DFT results

crystal, space group, case, theory, result
tetragonal Ca₂(HF)₂(AsF₆)(HF₂)₂F, "P4₃22, #95", -, r²SCAN, density ρ 3.02 g/cm3; decomposition energy (negative if stable) -2 meV/atom; cohesive energy per atom 4.04 eV/atom
tetragonal Zn₄In₃N₅F₂, "I4̄m2, #119", -, r2SCAN+rVV10, average volume per atom 14 Å³ per atom
orthorhombic WO₂I₂·H₂O, "Pmn2₁, #31", -, r2SCAN+rVV10, magnetic moment 0.0 Bohr magnetons per atom
Ba4Au3, I-43d, -, "a learned potential, at 300 K with vibrations, on a structure that the potential relaxed and DFT didn't", "finite-temperature volume V at 300 K (MLIP, vibrations included) 35.88 Å³ per atom"
orthorhombic Sr₆Y₂NiPt, "Amm2, #38", -, r²SCAN, magnetic moment 0.0 Bohr magnetons per atom
orthorhombic ordered Cs₀.₇₅Na₀.₂₅Ge, "Cmcm, #63", -, r²SCAN, calculated E_g 1.4 eV
YZn10Al2, Immm, -, r2SCAN+rVV10, formation enthalpy -0.2 eV/atom
monoclinic RbSbS₂, "C2/c, #15", -, r2SCAN+rVV10, frequency of the lowest Γ-point optical mode 38 cm⁻¹; maximum zone-center phonon frequency with LO-TO splitting 348 cm⁻¹
Na2Tl2SiTe4, Ibam, -, r2SCAN+rVV10, magnetic moment 0.0 Bohr magnetons per atom
RhBO3, C2/c, -, r²SCAN, formation enthalpy -1.6 eV/atom
monoclinic Zn₂NbOCl₆, "C2/m, #12", -, r2SCAN+rVV10, magnetic moment 0.0 Bohr magnetons per atom
In3Te4I, Cm, -, r2SCAN+rVV10, electron band mass 0.23 m_0
rhombohedral Th₂TcAl₃, "R3̄m, #166", -, GGA-PBEsol, intrinsic (phonon-limited) resistivity along the easy transport direction at 300 K 39.70 μΩ·cm; ρ_max/ρ_min over crystal directions 1.44; ρ_ph(77 K) from Ziman's resistivity formula 9.16 μΩ·cm; temperature coefficient of the phonon-limited resistivity at 300 K 0.36 % per K; Drude relaxation time at 300 K 11.7 fs; plasma frequency (PBEsol) 2.89 eV
Rb2K2CdP2, R-3m, -, HSE, calculated smallest valence-to-conduction band separation at the same k-point 1.52 eV
wurtzite aluminium phosphide, -, -, "PBEsol, at 300 K with vibrations", PBEsol volume at 300 K including vibrational effects 20.58 Å³ per atom
orthorhombic LaCoSi₂, "Cmcm, #63", -, r²SCAN, density ρ 5.89 g/cm3; decomposition energy (negative if stable) 26 meV/atom; cohesive energy per atom 5.17 eV/atom; density of states at the Fermi level 0.54 per eV per atom
rhombohedral barium cyanamide, "R3̄m, #166", -, HSE, total (electronic + ionic) dielectric constant 9
LaRh3Ga2, P6/mmm, -, r²SCAN, density ρ 9.29 g/cm3; decomposition energy (negative if stable) -70 meV/atom; cohesive energy per atom 5.19 eV/atom; density of states at the Fermi level 0.53 per eV per atom
tetragonal Ba₄SnS₅, "I4/mmm, #139", -, HSE, magnetic moment 0.0 Bohr magnetons per atom
tetragonal TiCuZn₂, "P4/mmm, #123", -, r2SCAN+rVV10, magnetic moment 0.0 Bohr magnetons per atom
triclinic Hg₅O₂, "P1̄, #2", -, rev-vdW-DF2, formation enthalpy -0.2 eV/atom
trigonal cesium hexafluorohafnate, "P3̄m1, #164", -, PBE0, calculated E_g 10.2 eV
orthorhombic TiIrSi, "Pnma, #62", -, r²SCAN, formation enthalpy -1.1 eV/atom
LaRu2Ge2, I4/mmm, -, "phonons alone in PBEsol, at 300 K", electron mean free path λ (300 K) 9.5 nm
sperrylite (platinum diarsenide), -, "gap: HSE06, wavelength: 589, thickness: 500", "an independent-particle absorption spectrum with spin-orbit coupling (PBE, with HSE06's shift)", "calculated energy of the absorption threshold above the fundamental gap, including spin–orbit interaction 0.77 eV; polarization anisotropy of the absorption onset with spin-orbit coupling 0.00 eV; α_SOC(589 nm) 37.67 per μm; maximum theoretical photovoltaic efficiency of a 500 nm thick absorber layer including spin-orbit coupling 10.6 %; refractive index at 589 nm including spin-orbit coupling 6.16; birefringence at 589 nm with SOC 0.000"
tetragonal NH₄Hg₂I₃, "P4̄2m, #111", -, HSE06+D3, calculated E_g 0.4 eV
alpha-NaNH2, Fddd, -, r²SCAN, magnetic moment 0.0 Bohr magnetons per atom
Lu2InC, P63/mmc, -, GGA-PBEsol, density ρ 9.73 g/cm3; density of states at the Fermi level 0.56 per eV per atom
tetragonal NaHg, "I4/mmm, #139", -, "r2SCAN, from the optical spectrum", Drude plasma frequency 6.07 eV
Sr3CrN3, P63/m, -, r²SCAN, average volume per atom 20 Å³ per atom
monoclinic Li₂BiInS₄, "P2/c, #13", -, r²SCAN, total (electronic + ionic) dielectric constant 72
tetragonal AcSI, "P4/nmm, #129", -, vdW-DF-cx, magnetic moment 0.0 Bohr magnetons per atom